Crystal; Symmetry; Case; Theory; Remark; Result
Zr₂Ge; I4/mcm; -; PET-MAD-S 1.6 (machine-learned potential); -; K0 113 GPa
YAu₄In; Cmmm; -; WC; -; electronic DOS in a window of about ±0.2 eV centered on the Fermi energy 0.346 states/eV per atom
AgSn₂; R3̄m; -; hybrid DFT (HSE06); -; "electronic DOS in a window of about ±0.2 eV centered on the Fermi energy 0.372 states/eV per atom; mean Fermi velocity ⟨vF⟩ 10.62 10⁵ m/s"
MoAgGa2; P4/mmm; -; DFT (PBEsol); -; "in-plane ρ0 × λ (⊥ c) 11.52 10⁻¹⁶ Ω m²; ρλ figure of merit for c-axis transport 9.246 10⁻¹⁶ Ω m²; isotropic Poisson ratio (VRH) 0.328; polycrystalline P-wave velocity 5.014 km s⁻¹; transverse acoustic velocity vT in polycrystalline form 2.539 km s⁻¹; elastic Debye temperature θD 342.7 K"
K₂AuAs; Cmcm; -; DFT (PBEsol); -; volume per atom 28.7 Å^3/atom
W₂ZnSi₃; P4mm; -; PET-OMat-S (machine-learned potential); without LO-TO splitting; maximum zone-center phonon frequency (no LO-TO splitting) 370 cm-1
PbHg₂ZnTe₄; P3m1; -; evGW0@r²SCAN; doubtful: the step to a band edge, which was taken from another method's bands, may not hold here; calculated energy band gap 0.57 eV
Zr₂N; I4₁/amd; -; DFT (LDA); -; volume per atom 15.7 Å^3/atom
indium vanadate; Cmcm; -; WC; -; calculated energy band gap 3.04 eV
Ca₂Au₂AsP; C2/m; -; BEEF-vdW; -; formation energy per atom -0.84 eV per atom
SrLaYF₈; C2; -; SCAN; doubtful: it includes the strain energy of another functional's geometry; formation energy per atom -4.38 eV per atom
Mg3ZnSe4; Amm2; -; DFT (PBEsol); -; formation energy per atom -1.03 eV per atom
Mg₂PbGeSb₄; I4̄; -; MACE-MPA-0 (machine-learned potential); without LO-TO splitting; maximum zone-center phonon frequency (no LO-TO splitting) 257 cm-1
VRh₂Ag; Ama2; -; hybrid DFT (HSE06); -; calculated energy band gap 0.00 eV
HgZn4SeTe4; Cm; -0.75% biaxial strain in the (001) plane; Stillinger-Weber (force field); without LO-TO splitting; maximum zone-center phonon frequency (no LO-TO splitting) 306 cm-1
V2Pd8NiRu; C2/m; +2.4% uniaxial strain along [010]; DFT (r2SCAN); -; softest optical mode frequency at q = 0 (negative if unstable) -93.85 cm-1
Al₄NP₃; Amm2; -0.75% biaxial strain in the (001) plane; DFT (r2SCAN); -; "E(ε) − E(0) 1.043 meV/atom; average in-plane normal stress (+ tensile, − compressive) -1.167 GPa"
TiNiCuAl; F-43m; at 12 GPa; AM05; -; "electronic DOS in a window of about ±0.2 eV centered on the Fermi energy 0.479 states/eV per atom; mean Fermi velocity ⟨vF⟩ 3.184 10⁵ m/s"
InWN₃; P2₁/m; -; DFT (PBEsol); -; "average electronic part of the relative permittivity 8.574; n∞ (orientational average) 2.928"
Ni3Si; Pm-3m; -; GFN1-xTB (tight binding); -; volume per atom 12.6 Å^3/atom
HgZn3Se2Te2; P3m1; +3% uniaxial strain along [11-20], other dimensions held; SevenNet-0+D3(BJ) (machine-learned potential); without LO-TO splitting; maximum zone-center phonon frequency (no LO-TO splitting) 199 cm-1
MgLaAu₂Zn₂; P3̄m1; -; SCAN+rVV10; -; formation energy per atom -0.73 eV per atom
LiNaNb₂S₆; Pmm2; -; DFT (PBEsol); doubtful: the gap is so narrow that the bands may be inverted; electron band mass 0.21 mₑ
Hf₂CN₄; P3̄m1; -2% uniaxial strain along [0001]; hybrid DFT (HSE06); -; calculated energy band gap 3.57 eV